Simulation summary

| formula | space group | case | method | remark | dissociative adsorption barrier of gas-phase CO (MLIP, on MLIP-relaxed structures) [eV] |
|---|---|---|---|---|---|
| orthorhombic HfCuGe | Pnma | (010)-oriented surface | PET-MAD, on structures that it relaxed and DFT didn't | on (010), with the saddle 0.83 eV below the gas | 0.00 |